{"compound": "Ta8SbSe", "space_group": "P42/mmc, tetragonal", "method": "r2SCAN meta-GGA", "formation energy per atom [eV atom⁻¹]": -0.07}
{"compound": "Ni31B30", "space_group": "C2/m", "method": "r2SCAN meta-GGA", "formation energy per atom [eV atom⁻¹]": -0.18}
{"compound": "CsC8Te", "space_group": "P-1, triclinic", "method": "r2SCAN+rVV10", "formation energy per atom [eV atom⁻¹]": -0.16}
{"compound": "NiAsP", "space_group": "P213, cubic", "method": "OFR2", "formation energy per atom [eV atom⁻¹]": -0.37}
{"compound": "Cs2Na2SnSi11As10P2", "space_group": "P1, triclinic", "method": "r2SCAN meta-GGA", "formation energy per atom [eV atom⁻¹]": -0.27}
{"compound": "PbBe2Si2O7", "space_group": "Pmn21", "method": "r2SCAN meta-GGA", "formation energy per atom [eV atom⁻¹]": -2.75}
{"compound": "AgTiO2F", "space_group": "Ima2", "method": "r2SCAN meta-GGA", "formation energy per atom [eV atom⁻¹]": -2.46}
{"compound": "TaNiGa", "space_group": "Imma, orthorhombic", "method": "r2SCAN meta-GGA", "formation energy per atom [eV atom⁻¹]": -0.39}